First-principles data

rev-vdW-DF2 with HSE06 band edges run on luzonite AlGa3As4, niobium substituting for gallium, ordered compound, μ_i set to the pure elements (remark: not checked against measurements) finished: formation energy with Fermi level in mid gap = 2.19 eV, most stable charge with Fermi level in mid gap = 0.00 e